DFT results

formula & space group & system & theory & remark & result \\
\hline
As on Ga's site with added H near the interface of Al2O3 on cation-terminated In0.5Ga0.5As(001) & - & 0.6 Å into the In0.5Ga0.5As from interface 1, the upper cation-terminated (001) face of In0.5Ga0.5As against Al2O3 & HISS & one site in one model; the passivant doesn't stay bonded at the defect; includes a wider rearrangement of the stack; not checked against measurements & passivation reaction energy relative to H₂ molecules, with the Fermi level at In₀.₅Ga₀.₅As midgap (negative if exothermic) -0.19 eV \\
gaseous V(NtBu)Cl3⁻ & - & doublet, anion of: (tert-butylimido)trichlorovanadium & ωB97X-D3(BJ) & - & zero-point energy 3.551 eV \\
bare GaAs(110) & - & etch step CHF3(g) → CHF2 (on 1 As) + F (on 1 Ga) (CHF3 breaking its C-F bond), 1.35 nm² cell & transition-state theory on RPBE//r²SCAN+rVV10 & not checked against measurements & log₁₀[r(1 Torr, 25 °C)/s⁻¹] for reaction from the gas phase (r per free site) -27.5; log₁₀[r(1 Torr, 250 °C)/s⁻¹] for reaction from the gas phase (r per free site) -14.9; log₁₀[r(1 Torr, 600 °C)/s⁻¹] for reaction from the gas phase (r per free site) -8.0 \\
amorphous In-Zn oxide (In:Zn = 5:1) & - & O atom (bonded to 4 In at 2.06 to 2.63 Å), defect-free, quenched sample 3 & r2SCAN & such values missed their lab check; a learned potential made the glass & ¹⁷O C_Q 1.63 MHz; ηQ 0.68 \\
NiSi & Pnma, No. 62 & pair of off-center substitutional N atoms on Ni sites, MnP type structure, 96-site supercell, 3.50 Å apart, on lattice sites 2.69 Å apart, sharing no host neighbours, each N beside 3 Si and 1 Ni & r2SCAN & not checked against measurements; may include binding to the vacancy beside N; the interaction reaches far, so further shells and periodic images may matter & binding energy Eb (positive values indicate an attractive interaction) -0.182 eV \\
reaction Co(acac)2* + H* → Co(acac)* + Hacac* on Co/Si-terminated CoSi2(110) & - & Hacac: acetylacetone (enol), acac: acetylacetonate & RPBE//rev-vdW-DF2 & this method puts whole depositions too far uphill & reaction energy E_rxn, non-interacting separate adsorbates -1.01 eV \\
bare Pt(111) surface & - & ordered monolayer of the carboxylic acid C12H24O3 (R-COOH → RCOO* + ½ H2, R = 11-hydroxyundecyl), 3.75 molecules per nm², 1 per cell & optB88-vdW on rev-vdW-DF2 geometries & this kind of calculation missed its lab check; such changes were mostly too negative; noisy by about 0.05 eV & work function difference (coated minus uncoated) -1.66 eV \\
clean Rh(111) surface & - & band of the in-plane vibration of H bonded to three Rh (the higher in wavenumber of 2 such; one mode per cell) at the reacting site before the step Cl* + H* → HCl (earlier: HCl dissociates at a bond to H), 1.0 nm² cell & PBEsol & not checked against measurements & surface-normal component of the infrared intensity per cell 0.0 km/mol \\